First-principles data

HSE06 predicts that the (001) surface of CuZrF6 in C2/m (4.1 Å film) (remark: doubtful) has a calculated bandgap energy of 5.03 eV.
r2SCAN predicts that a two-dimensional crystal of ZnSn₃O₄ in Amm2, no. 38 (1L) has a calculated bandgap energy of 2.92 eV.
v2-sregTM predicts that NbTaSc₂Ge₂ (0 0 1) in P4̄m2, no. 115 (film thickness 14.7 Å) has a calculated bandgap energy of 0.00 eV.
HSE06 gives PdMgSr (1 0 0) in Pnma, no. 62 (film thickness 11.3 Å) a calculated bandgap energy of 0.00 eV.